Crystal & Symmetry & Method & Result \\
\hline
YCuSe$_2$ & P1 & r2SCAN & ⟨V$_{Bader}$⟩(Y) 15.0 Å3; ⟨V$_{Bader}$⟩(Cu) 16.5 Å3; ⟨V$_{Bader}$⟩(Se) 32.4 Å3 \\
AlOCl & Pmmn & r2SCAN+rVV10 shifted to the HSE06 gap & threshold energy for direct absorption of 1 per micrometer 7.65 eV; theoretical optical absorption onset relative to E$_g$ 0.23 eV; threshold energy for direct absorption of 10 per micrometer 8.31 eV; 589 nm absorption coefficient due to k-conserving transitions 0.00 per μm; theoretical maximum power conversion efficiency of a 0.5 μm thick solar cell from direct absorption 0.0 % \\